crystal  method  remark  thermochemical threshold at 0 K [eV]
gas-phase DEA channel AlH(NiPr₂) + e⁻ → AlH⁻ + NiPr₂  B2GP-PLYP-D3(BJ)//ωB97X-D3(BJ)  not checked against measurements  2.37